We ran HSE06 hybrid DFT on CsFr3H4Pt2 (Amm2) and found that its distance from Fr to its farthest first-shell neighbor is 3.711 angstrom. We ran rVV10 on CSe2 (Cmce) (remark: without LO-TO splitting) and found that its top zone-centre optical mode is 1233 cm⁻¹.